{"compound": "(101̄0)-oriented Y₃Pd₂Zn surface", "space_group": "P3̄m1, #164", "system": "4.3 Å thick film", "method": "r2SCAN+rVV10", "density of states within about 0.2 eV of the Fermi level [states/eV per atom]": 0.806}
{"compound": "BaRh₂Zn", "space_group": "R3m, #160", "method": "PET-OMat-S (machine-learned potential)", "volume [Å³ per atom]": 23.8}
{"compound": "Ir₃RhSi₄", "space_group": "Pm, #6", "system": "neutral Ir self-interstitial (Irᵢ), 32-atom supercell", "method": "r2SCAN+SOC", "remark": "doubtful: a label or description may not fit the structure that was computed", "density of states within about 0.4 eV of the Fermi level [states/eV per atom]": 0.324}
{"compound": "(110)-oriented Ti₂NbCN₂ surface", "space_group": "I4mm, #107", "system": "4.3 Å thick film", "method": "r2SCAN+SOC", "density of states within about 0.2 eV of the Fermi level [states/eV per atom]": 0.378}
{"compound": "HfO₂", "space_group": "P4/nbm, #125", "method": "LAK", "computed band gap [eV]": 4.92, "experimental value": "HfO2 (phase not stated): band gap 5.8 eV (approximate value)"}
{"compound": "(100)-oriented PbCd₄Te₅ surface", "space_group": "Imm2, #44", "system": "6.9 Å thick film", "method": "LDA", "ionization potential [eV]": 5.21}
{"compound": "(100)-oriented PdAuAgIn surface", "space_group": "I4̄m2, #119", "system": "6.2 Å thick film", "method": "r2SCAN", "work function [eV]": 4.42}
{"compound": "Bi2S3O12", "space_group": "C2/c", "method": "evGW0@PBEsol", "computed widest gap near the Fermi level [eV]": 6.968, "computed gap between filled and empty levels [eV]": 6.968}